Sc₂Hg₃Sb₄ in P4̄3m (uniaxially strained by +1.2% along [110]) was studied in vdW-DF2, where its CBM effective mass equals 0.40 m₀. RbReO4 in I41/a was studied in r2SCAN, where its static relative permittivity equals 4.8. Ni₁₂AlAs₃ in P4/mmm was studied in LDA (remark: doubtful: it includes the strain energy of another functional's geometry), where its E_f equals -0.30 eV/atom. 3R-niobium(IV) sulfide (uniaxially strained by +2% along [112̄0]) was studied in LDA, where its mean magnitude of the group velocity on the Fermi surface equals 2.521 10⁵ m/s, its ΔE vs. the undeformed cell equals 3.652 meV per atom and its uniaxial stress (tension positive) equals 3.151 GPa.